Relaxed structures from a DFT study of N2H4 adsorbed on Ir(211) precovered with 1.6 acac per nm²

They can include metastable forms and reference structures, such as a clean host or a free molecule. Learned potentials proposed many of the starting structures, and made any amorphous part.

A slab (C15H25Ir120N2O6), relaxed in rev-vdW-DF2 with the first 60 atoms held:
168
Lattice="13.643 0 0 -2.7286 13.3674 0 0 0 27.5" pbc="T T F"
Ir 6.822 0 6
Ir -0.273 1.337 6
Ir 6.276 2.674 6
Ir -0.819 4.01 6
Ir 5.73 5.347 6
Ir -1.364 6.684 6
Ir 5.184 8.02 6
Ir -1.91 9.357 6
Ir 4.639 10.694 6
Ir -2.456 12.031 6
Ir 2.183 0.446 6.788
Ir 8.732 1.782 6.788
Ir 1.637 3.119 6.788
Ir 8.186 4.456 6.788
Ir 1.091 5.792 6.788
Ir 7.64 7.129 6.788
Ir 0.546 8.466 6.788
Ir 7.094 9.803 6.788
Ir 0 11.139 6.788
Ir 6.549 12.476 6.788
Ir 11.187 0.891 7.575
Ir 4.093 2.228 7.575
Ir 10.642 3.565 7.575
Ir 3.547 4.901 7.575
Ir 10.096 6.238 7.575
Ir 3.002 7.575 7.575
Ir 9.55 8.912 7.575
Ir 2.456 10.248 7.575
Ir 9.004 11.585 7.575
Ir 1.91 12.922 7.575
Ir 0 0 8.363
Ir 6.549 1.337 8.363
Ir -0.546 2.674 8.363
Ir 6.003 4.01 8.363
Ir -1.091 5.347 8.363
Ir 5.457 6.684 8.363
Ir -1.637 8.02 8.363
Ir 4.912 9.357 8.363
Ir -2.183 10.694 8.363
Ir 4.366 12.031 8.363
Ir 9.004 0.446 9.151
Ir 1.91 1.782 9.151
Ir 8.459 3.119 9.151
Ir 1.364 4.456 9.151
Ir 7.913 5.792 9.151
Ir 0.819 7.129 9.151
Ir 7.367 8.466 9.151
Ir 0.273 9.803 9.151
Ir 6.822 11.139 9.151
Ir -0.273 12.476 9.151
Ir 4.366 0.891 9.938
Ir 10.914 2.228 9.938
Ir 3.82 3.565 9.938
Ir 10.369 4.901 9.938
Ir 3.274 6.238 9.938
Ir 9.823 7.575 9.938
Ir 2.729 8.912 9.938
Ir 9.277 10.248 9.938
Ir 2.183 11.585 9.938
Ir 8.732 12.922 9.938
Ir 13.345 1.334 10.716
Ir 6.247 2.671 10.716
Ir 12.792 4.001 10.713
Ir 5.694 5.339 10.722
Ir 12.254 6.683 10.715
Ir 5.155 8.017 10.715
Ir 11.7 9.349 10.714
Ir 4.606 10.688 10.717
Ir 11.16 12.03 10.714
Ir 4.064 13.364 10.716
Ir 7.069 9.798 11.45
Ir 2.162 0.446 11.452
Ir 8.706 1.777 11.455
Ir 1.61 3.116 11.458
Ir 8.153 4.448 11.46
Ir 1.068 5.786 11.46
Ir 7.606 7.123 11.464
Ir 0.522 8.465 11.463
Ir -0.034 11.134 11.451
Ir 6.517 12.475 11.461
Ir 11.193 0.892 12.298
Ir 4.1 2.233 12.3
Ir 10.649 3.541 12.318
Ir 10.105 6.234 12.255
Ir 3.011 7.578 12.277
Ir 9.558 8.922 12.315
Ir 2.46 10.251 12.328
Ir 9.009 11.582 12.265
Ir 1.912 12.918 12.264
Ir 3.553 4.899 12.355
Ir 0.015 0.002 13.121
Ir 6.547 1.341 13.107
Ir 13.095 2.67 13.126
Ir 6.019 4.012 13.149
Ir -1.08 5.34 13.099
Ir 5.464 6.683 13.093
Ir -1.623 8.03 13.128
Ir 4.926 9.348 13.108
Ir -2.182 10.692 13.113
Ir 4.379 12.029 13.132
Ir 8.949 0.462 13.769
Ir 1.848 1.795 13.765
Ir 8.44 3.124 13.782
Ir 1.357 4.453 13.783
Ir 7.887 5.787 13.777
Ir 0.793 7.117 13.753
Ir 7.373 8.478 13.782
Ir 0.25 9.822 13.783
Ir 6.782 11.117 13.763
Ir -0.313 12.454 13.76
Ir 4.275 0.863 14.54
Ir 10.304 4.877 14.547
Ir 9.759 7.567 14.54
Ir 8.652 12.899 14.538
Ir 10.849 2.213 14.56
Ir 3.763 3.526 14.564
Ir 2.669 8.913 14.579
Ir 9.189 10.245 14.577
Ir 2.091 11.587 14.571
Ir 3.168 6.211 14.66
H 12.283 5.964 15.781
O 4.787 6.73 16.019
N 11.348 5.794 16.207
H 7.229 0.725 16.304
H -2.03 12.746 16.279
C 5.138 0.274 16.402
O 2.145 6.726 16.415
N 10.725 7.11 16.411
O 9.654 10.955 16.424
O 2.548 12.283 16.424
C 9.522 12.313 16.393
C 2.24 8.065 16.542
C 3.565 8.72 16.518
H 6.585 8.886 16.49
C 3.754 0.795 16.591
O 3.693 3.206 16.634
C 4.738 7.875 16.556
C 8.141 12.846 16.588
O 10.823 1.891 16.654
H 11.425 7.811 16.696
H 13.347 0.774 16.779
H 6.222 2.108 16.81
H 3.054 0.009 16.902
C 6.349 1.02 16.897
H 0.167 8.477 16.885
H 7.434 12.066 16.901
C 10.741 13.053 16.877
H 3.649 9.69 17.016
H 11.463 5.284 17.094
H 10.012 7.016 17.142
C 10.613 0.772 17.211
C 3.47 2.093 17.193
C 5.977 8.347 17.248
C 1.137 8.687 17.362
H 1.259 9.777 17.433
H 6.568 7.488 17.591
H 10.931 12.791 17.935
H 6.526 0.753 17.956
H 5.76 9.039 18.072
H 1.742 1.872 18.41
H 1.14 8.247 18.375
H 8.993 0.384 18.538
C 2.808 2.132 18.54
C 10.018 0.79 18.589
H 9.972 1.814 18.978
H 2.869 3.141 18.964
H 3.243 1.391 19.226
H 10.586 0.143 19.273

A slab (C15H25Ir120N2O6), relaxed in rev-vdW-DF2 with the first 60 atoms held:
168
Lattice="13.643 0 0 -2.7286 13.3674 0 0 0 27.5" pbc="T T F"
Ir 6.822 0 6
Ir -0.273 1.337 6
Ir 6.276 2.674 6
Ir -0.819 4.01 6
Ir 5.73 5.347 6
Ir -1.364 6.684 6
Ir 5.184 8.02 6
Ir -1.91 9.357 6
Ir 4.639 10.694 6
Ir -2.456 12.031 6
Ir 2.183 0.446 6.788
Ir 8.732 1.782 6.788
Ir 1.637 3.119 6.788
Ir 8.186 4.456 6.788
Ir 1.091 5.792 6.788
Ir 7.64 7.129 6.788
Ir 0.546 8.466 6.788
Ir 7.094 9.803 6.788
Ir 0 11.139 6.788
Ir 6.549 12.476 6.788
Ir 11.187 0.891 7.575
Ir 4.093 2.228 7.575
Ir 10.642 3.565 7.575
Ir 3.547 4.901 7.575
Ir 10.096 6.238 7.575
Ir 3.002 7.575 7.575
Ir 9.55 8.912 7.575
Ir 2.456 10.248 7.575
Ir 9.004 11.585 7.575
Ir 1.91 12.922 7.575
Ir 0 0 8.363
Ir 6.549 1.337 8.363
Ir -0.546 2.674 8.363
Ir 6.003 4.01 8.363
Ir -1.091 5.347 8.363
Ir 5.457 6.684 8.363
Ir -1.637 8.02 8.363
Ir 4.912 9.357 8.363
Ir -2.183 10.694 8.363
Ir 4.366 12.031 8.363
Ir 9.004 0.446 9.151
Ir 1.91 1.782 9.151
Ir 8.459 3.119 9.151
Ir 1.364 4.456 9.151
Ir 7.913 5.792 9.151
Ir 0.819 7.129 9.151
Ir 7.367 8.466 9.151
Ir 0.273 9.803 9.151
Ir 6.822 11.139 9.151
Ir -0.273 12.476 9.151
Ir 4.366 0.891 9.938
Ir 10.914 2.228 9.938
Ir 3.82 3.565 9.938
Ir 10.369 4.901 9.938
Ir 3.274 6.238 9.938
Ir 9.823 7.575 9.938
Ir 2.729 8.912 9.938
Ir 9.277 10.248 9.938
Ir 2.183 11.585 9.938
Ir 8.732 12.922 9.938
Ir 13.344 1.336 10.714
Ir 6.247 2.668 10.715
Ir 12.794 3.999 10.712
Ir 5.708 5.349 10.711
Ir 12.255 6.68 10.702
Ir 5.15 8.013 10.719
Ir 11.702 9.353 10.715
Ir 4.606 10.693 10.723
Ir 11.164 12.026 10.709
Ir 4.063 13.36 10.722
Ir 2.162 0.435 11.448
Ir 1.613 3.109 11.448
Ir 8.7 1.778 11.461
Ir 8.165 4.452 11.455
Ir 1.066 5.785 11.455
Ir 7.604 7.127 11.466
Ir 0.513 8.469 11.482
Ir 7.054 9.797 11.459
Ir -0.023 11.129 11.488
Ir 6.523 12.475 11.458
Ir 11.193 0.896 12.297
Ir 4.095 2.214 12.296
Ir 10.654 3.545 12.322
Ir 3.557 4.898 12.264
Ir 10.104 6.238 12.252
Ir 3.016 7.562 12.322
Ir 9.555 8.934 12.315
Ir 2.45 10.245 12.291
Ir 9.006 11.587 12.264
Ir 1.915 12.932 12.349
Ir 13.638 0.003 13.109
Ir 6.549 1.344 13.108
Ir -0.526 2.671 13.146
Ir 6.034 4.023 13.101
Ir -1.083 5.348 13.088
Ir 5.461 6.686 13.143
Ir -1.636 8.009 13.084
Ir 4.911 9.35 13.119
Ir -2.178 10.7 13.109
Ir 4.385 12.036 13.145
Ir 8.947 0.466 13.77
Ir 1.869 1.76 13.762
Ir 8.454 3.139 13.785
Ir 1.319 4.447 13.752
Ir 7.889 5.79 13.777
Ir 0.827 7.107 13.782
Ir 7.378 8.48 13.792
Ir 0.24 9.78 13.829
Ir 6.782 11.115 13.766
Ir -0.329 12.506 13.772
Ir 3.771 3.575 14.512
Ir 9.754 7.567 14.549
Ir 8.642 12.9 14.533
Ir 4.331 0.909 14.583
Ir 10.856 2.217 14.563
Ir 10.315 4.901 14.562
Ir 3.196 6.19 14.594
Ir 2.69 8.889 14.551
Ir 9.204 10.252 14.585
Ir 2.088 11.562 14.596
H 12.425 5.89 15.719
O -0.307 9.708 15.957
N 11.472 5.85 16.143
H 7.081 2.705 16.332
N 10.999 7.243 16.256
H 11.801 7.9 16.27
H -2.033 12.901 16.294
O 9.723 11.011 16.404
C 9.534 12.363 16.383
H 6.755 0.96 16.488
C 4.981 2.196 16.545
C 4.584 3.606 16.474
C 3.25 4.185 16.542
H 5.417 4.316 16.531
O 3.192 5.555 16.519
O 2.781 9.33 16.498
C 2.693 10.68 16.526
O 10.761 1.876 16.648
H 4.788 11.125 16.605
C 1.364 11.332 16.588
C 8.131 12.831 16.589
O 4.142 1.189 16.67
H 13.268 0.875 16.767
C 6.444 1.955 16.828
H 1.141 3.851 16.751
C 0.156 10.531 16.788
H 7.462 12.02 16.905
C 10.712 13.163 16.875
H 11.524 5.401 17.067
H 10.453 7.339 17.119
C 10.536 0.75 17.188
H 2.155 2.428 17.154
C 2.081 3.521 17.219
C 3.877 11.342 17.184
H 1.365 12.271 17.152
H 3.738 12.428 17.252
H 6.598 2.037 17.921
H 10.896 12.928 17.94
H -1.623 10.391 17.981
C -0.562 10.648 18.101
H 4.003 10.923 18.199
H 2.07 3.825 18.281
H 8.833 0.322 18.396
C 9.841 0.756 18.519
H -0.461 11.659 18.517
H -0.091 9.949 18.815
H 9.742 1.779 18.9
H 10.372 0.124 19.247

A slab (C15H25Ir120N2O6), relaxed in rev-vdW-DF2 with the first 60 atoms held:
168
Lattice="13.643 0 0 -2.7286 13.3674 0 0 0 27.5" pbc="T T F"
Ir 6.822 0 6
Ir -0.273 1.337 6
Ir 6.276 2.674 6
Ir -0.819 4.01 6
Ir 5.73 5.347 6
Ir -1.364 6.684 6
Ir 5.184 8.02 6
Ir -1.91 9.357 6
Ir 4.639 10.694 6
Ir -2.456 12.031 6
Ir 2.183 0.446 6.788
Ir 8.732 1.782 6.788
Ir 1.637 3.119 6.788
Ir 8.186 4.456 6.788
Ir 1.091 5.792 6.788
Ir 7.64 7.129 6.788
Ir 0.546 8.466 6.788
Ir 7.094 9.803 6.788
Ir 0 11.139 6.788
Ir 6.549 12.476 6.788
Ir 11.187 0.891 7.575
Ir 4.093 2.228 7.575
Ir 10.642 3.565 7.575
Ir 3.547 4.901 7.575
Ir 10.096 6.238 7.575
Ir 3.002 7.575 7.575
Ir 9.55 8.912 7.575
Ir 2.456 10.248 7.575
Ir 9.004 11.585 7.575
Ir 1.91 12.922 7.575
Ir 0 0 8.363
Ir 6.549 1.337 8.363
Ir -0.546 2.674 8.363
Ir 6.003 4.01 8.363
Ir -1.091 5.347 8.363
Ir 5.457 6.684 8.363
Ir -1.637 8.02 8.363
Ir 4.912 9.357 8.363
Ir -2.183 10.694 8.363
Ir 4.366 12.031 8.363
Ir 9.004 0.446 9.151
Ir 1.91 1.782 9.151
Ir 8.459 3.119 9.151
Ir 1.364 4.456 9.151
Ir 7.913 5.792 9.151
Ir 0.819 7.129 9.151
Ir 7.367 8.466 9.151
Ir 0.273 9.803 9.151
Ir 6.822 11.139 9.151
Ir -0.273 12.476 9.151
Ir 4.366 0.891 9.938
Ir 10.914 2.228 9.938
Ir 3.82 3.565 9.938
Ir 10.369 4.901 9.938
Ir 3.274 6.238 9.938
Ir 9.823 7.575 9.938
Ir 2.729 8.912 9.938
Ir 9.277 10.248 9.938
Ir 2.183 11.585 9.938
Ir 8.732 12.922 9.938
Ir 13.343 1.334 10.717
Ir 6.25 2.672 10.713
Ir 12.787 4 10.719
Ir 5.708 5.347 10.72
Ir 12.25 6.682 10.714
Ir 5.151 8.009 10.715
Ir 11.702 9.354 10.718
Ir 4.61 10.693 10.712
Ir 11.158 12.026 10.717
Ir 4.06 13.36 10.714
Ir 2.155 0.441 11.449
Ir 8.702 1.779 11.46
Ir 1.607 3.117 11.459
Ir 8.17 4.452 11.452
Ir 1.057 5.782 11.462
Ir 7.615 7.13 11.463
Ir 0.523 8.46 11.455
Ir 7.062 9.797 11.452
Ir -0.034 11.137 11.464
Ir 6.521 12.474 11.46
Ir 11.193 0.893 12.3
Ir 4.097 2.224 12.263
Ir 10.645 3.562 12.348
Ir 3.558 4.902 12.297
Ir 10.108 6.244 12.279
Ir 3.01 7.551 12.314
Ir 9.554 8.916 12.329
Ir 2.462 10.245 12.258
Ir 9.005 11.58 12.266
Ir 1.914 12.933 12.317
Ir 6.541 1.34 13.107
Ir 6.018 4.007 13.111
Ir 12.539 5.346 13.08
Ir 5.48 6.685 13.145
Ir -1.617 8.02 13.118
Ir 4.912 9.347 13.096
Ir -2.171 10.695 13.127
Ir 4.377 12.036 13.134
Ir -2.72 13.36 13.112
Ir -0.528 2.672 13.153
Ir 7.89 5.776 13.745
Ir 8.943 0.46 13.771
Ir 1.87 1.759 13.76
Ir 8.454 3.12 13.78
Ir 1.31 4.472 13.768
Ir 0.809 7.138 13.778
Ir 7.344 8.489 13.785
Ir 0.24 9.794 13.778
Ir 6.774 11.114 13.772
Ir -0.272 12.488 13.786
Ir 3.742 3.541 14.534
Ir 2.66 8.885 14.548
Ir 2.113 11.578 14.538
Ir 8.644 12.895 14.54
Ir 4.277 0.889 14.579
Ir 10.866 2.194 14.559
Ir 3.214 6.223 14.559
Ir 9.754 7.574 14.58
Ir 9.185 10.252 14.575
Ir 10.274 4.873 14.656
H 4.619 10.002 15.772
O 11.908 5.442 16.009
N 3.692 9.815 16.21
H 6.72 3.447 16.29
H -2.038 12.753 16.31
O 4.774 1.611 16.41
C 4.627 2.968 16.386
O 9.264 5.353 16.409
O 9.639 10.953 16.427
N 3.049 11.12 16.42
C 9.51 12.312 16.401
C 11.827 6.59 16.533
C 9.319 6.692 16.548
C 10.618 7.385 16.531
O 10.815 1.883 16.629
C 3.235 3.474 16.586
C 8.127 12.84 16.595
O 3.157 5.888 16.656
H 3.733 11.829 16.722
H 13.325 0.774 16.804
H 5.689 4.811 16.793
H 2.545 2.679 16.897
C 5.832 3.724 16.878
H 0.288 6.542 16.945
H 7.223 7.011 16.871
H -0.45 8.177 16.937
H 7.426 12.054 16.91
C 10.724 13.053 16.896
H 10.677 8.357 17.031
H 3.821 9.303 17.095
H 2.322 11.009 17.135
C 10.572 0.772 17.187
C 2.943 4.761 17.2
C -0.598 7.124 17.227
C 8.18 7.275 17.347
H 8.262 8.368 17.41
H 6.022 3.46 17.935
H 10.901 12.789 17.955
H 8.791 0.704 18.344
H -0.743 7.088 18.321
H 1.242 4.419 18.434
H 8.194 6.843 18.363
C 9.876 0.832 18.516
C 2.285 4.765 18.55
H 10.024 1.817 18.975
H 2.273 5.777 18.973
H 10.207 0.03 19.19
H 2.782 4.066 19.238

A slab (C15H25Ir120N2O6), relaxed in rev-vdW-DF2 with the first 60 atoms held:
168
Lattice="13.643 0 0 -2.7286 13.3674 0 0 0 27.5" pbc="T T F"
Ir 6.822 0 6
Ir -0.273 1.337 6
Ir 6.276 2.674 6
Ir -0.819 4.01 6
Ir 5.73 5.347 6
Ir -1.364 6.684 6
Ir 5.184 8.02 6
Ir -1.91 9.357 6
Ir 4.639 10.694 6
Ir -2.456 12.031 6
Ir 2.183 0.446 6.788
Ir 8.732 1.782 6.788
Ir 1.637 3.119 6.788
Ir 8.186 4.456 6.788
Ir 1.091 5.792 6.788
Ir 7.64 7.129 6.788
Ir 0.546 8.466 6.788
Ir 7.094 9.803 6.788
Ir 0 11.139 6.788
Ir 6.549 12.476 6.788
Ir 11.187 0.891 7.575
Ir 4.093 2.228 7.575
Ir 10.642 3.565 7.575
Ir 3.547 4.901 7.575
Ir 10.096 6.238 7.575
Ir 3.002 7.575 7.575
Ir 9.55 8.912 7.575
Ir 2.456 10.248 7.575
Ir 9.004 11.585 7.575
Ir 1.91 12.922 7.575
Ir 0 0 8.363
Ir 6.549 1.337 8.363
Ir -0.546 2.674 8.363
Ir 6.003 4.01 8.363
Ir -1.091 5.347 8.363
Ir 5.457 6.684 8.363
Ir -1.637 8.02 8.363
Ir 4.912 9.357 8.363
Ir -2.183 10.694 8.363
Ir 4.366 12.031 8.363
Ir 9.004 0.446 9.151
Ir 1.91 1.782 9.151
Ir 8.459 3.119 9.151
Ir 1.364 4.456 9.151
Ir 7.913 5.792 9.151
Ir 0.819 7.129 9.151
Ir 7.367 8.466 9.151
Ir 0.273 9.803 9.151
Ir 6.822 11.139 9.151
Ir -0.273 12.476 9.151
Ir 4.366 0.891 9.938
Ir 10.914 2.228 9.938
Ir 3.82 3.565 9.938
Ir 10.369 4.901 9.938
Ir 3.274 6.238 9.938
Ir 9.823 7.575 9.938
Ir 2.729 8.912 9.938
Ir 9.277 10.248 9.938
Ir 2.183 11.585 9.938
Ir 8.732 12.922 9.938
Ir 13.339 1.332 10.713
Ir 6.248 2.671 10.715
Ir 12.8 4.011 10.712
Ir 5.703 5.346 10.717
Ir 12.256 6.686 10.714
Ir 5.152 8.013 10.716
Ir 11.703 9.359 10.727
Ir 4.61 10.694 10.722
Ir 11.159 12.02 10.716
Ir 4.064 13.357 10.72
Ir 2.155 0.438 11.446
Ir 8.692 1.775 11.456
Ir 1.607 3.119 11.451
Ir 8.163 4.456 11.45
Ir 1.072 5.793 11.45
Ir 7.609 7.123 11.46
Ir 0.51 8.472 11.488
Ir 7.058 9.796 11.467
Ir -0.024 11.129 11.486
Ir 6.525 12.474 11.459
Ir 11.192 0.91 12.312
Ir 4.098 2.22 12.266
Ir 10.642 3.564 12.256
Ir 3.552 4.902 12.295
Ir 10.107 6.234 12.299
Ir 3.016 7.562 12.326
Ir 9.563 8.881 12.305
Ir 2.457 10.24 12.287
Ir 9.008 11.596 12.285
Ir 1.923 12.926 12.323
Ir 13.639 0.003 13.112
Ir 6.554 1.326 13.121
Ir -0.537 2.679 13.126
Ir 6.016 4.011 13.121
Ir -1.086 5.358 13.112
Ir 5.458 6.686 13.131
Ir -1.635 8.014 13.12
Ir 4.923 9.357 13.12
Ir -2.182 10.704 13.14
Ir 4.387 12.036 13.132
Ir 8.996 0.452 13.788
Ir 1.863 1.774 13.759
Ir 8.415 3.108 13.758
Ir 1.307 4.466 13.762
Ir 7.858 5.801 13.766
Ir 0.816 7.118 13.779
Ir 7.352 8.462 13.789
Ir 0.249 9.793 13.838
Ir 6.806 11.138 13.785
Ir -0.309 12.527 13.77
Ir 10.82 2.243 14.549
Ir 3.741 3.545 14.54
Ir 10.29 4.876 14.543
Ir 9.177 10.23 14.508
Ir 4.27 0.908 14.565
Ir 3.219 6.203 14.555
Ir 9.761 7.569 14.562
Ir 2.688 8.892 14.558
Ir 2.107 11.583 14.577
Ir 8.674 12.891 14.559
O -0.269 9.802 15.941
H -2.488 13.344 16.085
H 6.695 3.331 16.292
H -0.389 4.698 16.288
O 4.705 1.574 16.43
C 4.596 2.935 16.41
O 11.282 2.901 16.424
C 11.157 4.269 16.4
H 13.225 1.398 16.508
O 2.858 9.403 16.484
C 2.756 10.755 16.499
C 3.231 3.496 16.589
C 9.783 4.809 16.592
O 3.175 5.908 16.63
O 9.726 7.223 16.644
H 4.856 11.175 16.551
C 1.426 11.399 16.582
N 9.224 13.244 16.582
N 13.295 0.415 16.813
H 5.724 4.744 16.797
H 12.265 6.088 16.805
C 0.196 10.626 16.765
H 2.503 2.733 16.899
C 5.829 3.653 16.891
H 9.07 4.033 16.902
C 12.38 4.998 16.888
H 11.302 0.545 17.015
C 3.946 11.459 17.101
H 9.163 12.366 17.108
H 3.829 12.55 17.06
C 2.999 4.801 17.212
C 9.517 6.109 17.205
H 1.437 12.335 17.155
H 6.015 3.385 17.948
H 12.564 4.728 17.945
C -0.598 10.856 18.017
H -1.031 11.872 17.973
H -1.411 10.124 18.091
H 4.063 11.136 18.152
H 7.823 5.865 18.463
H 1.464 4.408 18.637
C 2.479 4.841 18.619
C 8.888 6.138 18.567
H 0.048 10.818 18.907
H 2.436 5.874 18.982
H 8.945 7.146 18.994
H 9.349 5.401 19.239
H 3.1 4.221 19.284

A slab (C15H25Ir120N2O6), relaxed in rev-vdW-DF2 with the first 60 atoms held:
168
Lattice="13.643 0 0 -2.7286 13.3674 0 0 0 27.5" pbc="T T F"
Ir 6.822 0 6
Ir -0.273 1.337 6
Ir 6.276 2.674 6
Ir -0.819 4.01 6
Ir 5.73 5.347 6
Ir -1.364 6.684 6
Ir 5.184 8.02 6
Ir -1.91 9.357 6
Ir 4.639 10.694 6
Ir -2.456 12.031 6
Ir 2.183 0.446 6.788
Ir 8.732 1.782 6.788
Ir 1.637 3.119 6.788
Ir 8.186 4.456 6.788
Ir 1.091 5.792 6.788
Ir 7.64 7.129 6.788
Ir 0.546 8.466 6.788
Ir 7.094 9.803 6.788
Ir 0 11.139 6.788
Ir 6.549 12.476 6.788
Ir 11.187 0.891 7.575
Ir 4.093 2.228 7.575
Ir 10.642 3.565 7.575
Ir 3.547 4.901 7.575
Ir 10.096 6.238 7.575
Ir 3.002 7.575 7.575
Ir 9.55 8.912 7.575
Ir 2.456 10.248 7.575
Ir 9.004 11.585 7.575
Ir 1.91 12.922 7.575
Ir 0 0 8.363
Ir 6.549 1.337 8.363
Ir -0.546 2.674 8.363
Ir 6.003 4.01 8.363
Ir -1.091 5.347 8.363
Ir 5.457 6.684 8.363
Ir -1.637 8.02 8.363
Ir 4.912 9.357 8.363
Ir -2.183 10.694 8.363
Ir 4.366 12.031 8.363
Ir 9.004 0.446 9.151
Ir 1.91 1.782 9.151
Ir 8.459 3.119 9.151
Ir 1.364 4.456 9.151
Ir 7.913 5.792 9.151
Ir 0.819 7.129 9.151
Ir 7.367 8.466 9.151
Ir 0.273 9.803 9.151
Ir 6.822 11.139 9.151
Ir -0.273 12.476 9.151
Ir 4.366 0.891 9.938
Ir 10.914 2.228 9.938
Ir 3.82 3.565 9.938
Ir 10.369 4.901 9.938
Ir 3.274 6.238 9.938
Ir 9.823 7.575 9.938
Ir 2.729 8.912 9.938
Ir 9.277 10.248 9.938
Ir 2.183 11.585 9.938
Ir 8.732 12.922 9.938
Ir 6.786 0 10.71
Ir 13.343 1.333 10.717
Ir 6.25 2.674 10.714
Ir 12.798 4.009 10.719
Ir 5.704 5.346 10.714
Ir 12.244 6.676 10.72
Ir 5.154 8.015 10.719
Ir 11.705 9.355 10.722
Ir 4.611 10.687 10.711
Ir 11.156 12.02 10.724
Ir 6.515 12.47 11.449
Ir 2.144 0.438 11.457
Ir 8.699 1.784 11.455
Ir 1.615 3.118 11.456
Ir 8.165 4.454 11.451
Ir 1.062 5.787 11.461
Ir 7.614 7.121 11.453
Ir 0.512 8.457 11.464
Ir 7.07 9.805 11.458
Ir -0.025 11.136 11.461
Ir 11.191 0.882 12.267
Ir 4.093 2.23 12.262
Ir 10.649 3.57 12.298
Ir 3.555 4.907 12.298
Ir 10.113 6.227 12.335
Ir 3.01 7.557 12.326
Ir 9.557 8.91 12.286
Ir 2.46 10.244 12.256
Ir 9.018 11.586 12.337
Ir 1.914 12.937 12.318
Ir 6.556 1.345 13.127
Ir -0.527 2.672 13.124
Ir 6.004 4.022 13.11
Ir -1.085 5.353 13.134
Ir 5.473 6.681 13.137
Ir -1.622 8.021 13.131
Ir 4.927 9.362 13.12
Ir -2.164 10.695 13.139
Ir 4.359 12.034 13.095
Ir -2.723 13.356 13.119
Ir 7.327 8.446 13.748
Ir 8.954 0.433 13.76
Ir 1.875 1.76 13.764
Ir 8.4 3.13 13.763
Ir 1.309 4.468 13.768
Ir 7.905 5.794 13.781
Ir 0.807 7.134 13.79
Ir 0.25 9.794 13.781
Ir 6.783 11.181 13.774
Ir -0.26 12.483 13.793
Ir 10.832 2.208 14.538
Ir 3.738 3.542 14.537
Ir 4.287 0.892 14.583
Ir 10.307 4.87 14.559
Ir 3.22 6.223 14.559
Ir 9.738 7.573 14.563
Ir 2.692 8.905 14.553
Ir 9.148 10.214 14.595
Ir 2.122 11.569 14.552
Ir 8.63 12.939 14.566
H 4.302 11.5 16.01
H 0.143 2.012 16.296
H 6.7 3.463 16.295
N 3.355 11.164 16.259
O 11.805 0.244 16.423
O 4.77 1.626 16.413
C 11.689 1.604 16.407
C 4.615 2.98 16.392
N 3.468 9.698 16.392
H 6.398 7.477 16.48
O 10.034 8.125 16.471
H -1.686 9.953 16.469
C 10.319 2.155 16.587
C 3.222 3.483 16.592
O 10.257 4.567 16.632
O 3.166 5.896 16.649
H 4.475 9.497 16.615
C 9.863 9.473 16.553
C 8.541 10.074 16.681
H 12.804 3.418 16.8
H 5.672 4.826 16.814
H 9.595 1.387 16.892
C 12.916 2.328 16.893
H 2.537 2.686 16.908
C 5.817 3.74 16.891
C 7.236 9.411 16.9
O 6.2 10.108 16.946
H 8.533 11.107 17.049
H 10.923 11.297 17.045
C 11.073 10.209 17.072
C 10.077 3.457 17.21
C 2.92 4.775 17.19
H 8.055 7.39 17.16
C 7.106 7.932 17.193
H 2.871 9.398 17.171
H 3.078 11.595 17.151
H 6 3.467 17.947
H 13.1 2.06 17.95
H 11.259 9.893 18.115
H 6.658 7.85 18.198
H 1.121 4.665 18.313
C 2.2 4.803 18.507
H 8.516 3.075 18.608
C 9.538 3.492 18.609
H 9.502 4.523 18.981
H 2.332 5.777 18.994
H 2.525 3.989 19.169
H 10.14 2.859 19.279
